DFT results

GGA-PBEsol gives ilmenite-type LiAsO3 (biaxially strained by +0.8% in the (0001) plane) an ε(0) of 10.8.

GGA-PBE predicts that Hg2NaAlAs2 (space group Ibam, orthorhombic) (with the lattice vectors of K2NaAlAs2) has a ⟨dNN⟩ of 2.725 Å and a ⟨d⟩ from the Hg site to its 14 NNs of 3.813 Å.

vdW-DF gives CdCuAl4O8 (space group F-43m, cubic) a net magnetic moment μ of 0.07 μB per atom.

GGA-PBEsol gives MgFeGe (space group P-62m, hexagonal) a net magnetic moment μ of 0.61 μB per atom.